Calculated properties

r2SCAN on r2SCAN+rVV10 geometries predicts that a surface W atom (bonded to 10 W, and to C of the adsorbate; level with the adsorbate-free surface's top heavy atom; one of 2 alike) beside the adsorbed product of the step Ru(dmbd)(CO)3 → Ru(dmbd)(CO)2* + CO* (dmbd = 2,3-dimethylbutadiene) on clean W(110) (coverage 0.88 per nm²) (remark: the product may have lower forms) has a Bader effective charge of tungsten in the ground state of 0.26 e, a Bader charge of W with the core hole (hole charge included) of -0.35 e and a difference between the highest and lowest initial-state W 4f7/2 shifts of like atoms of 0.34 eV.